Calculated properties

Within r²SCAN+D3(BJ), monoclinic C4H9PO4S [Pc] (uniaxial strain ε = +2% along [001]) (remark: doubtful) is found to have an electron band mass of 3.52 mₑ.
Within r²SCAN, CaSn2Te3 [P-3m1] (+2% biaxial strain in the (0001) plane, other dimensions held) is found to have an electron band mass of 0.19 mₑ.
tetragonal Mg5Se4Te [I4/mmm] was studied in PBEsol (remark: doubtful), where its electron band mass equals 0.30 mₑ.
LiSb3O4Br2 [Amm2] (+1% biaxial strain in the (100) plane) was studied in HSE06, where its electron band mass equals 0.52 mₑ.